Simulation summary

4H-SiC(0001), with one OH on each top Si atom, ordered monolayer of the silanetriol C18H40O3Si (O-H* + R-Si(OH)3 → O-Si(OH)2R* + H2O, R = octadecyl), 3.49 molecules per nm², 2 per cell
functional: rev-vdW-DF2
remark: this kind of calculation missed its lab check; on the hexagonally stacked one of this polytype's two terraces; such changes were mostly too negative; the silanes aren't cross-linked; a proton has passed between the heads, so the equation gives their average form
coating-induced vacuum level shift without band bending: 0.59 eV